Calculated properties

- H2S adsorbed on TiN(111) with F occupying all sites of the next N layer, coverage 1.08 per nm², intact: r²SCAN+rVV10 (remark: an idealized termination) shortest nonbonded S···F distance between adsorbate S and surface F 3.08 Å, largest change in sulfur-hydrogen bond length on adsorption 0.001 Å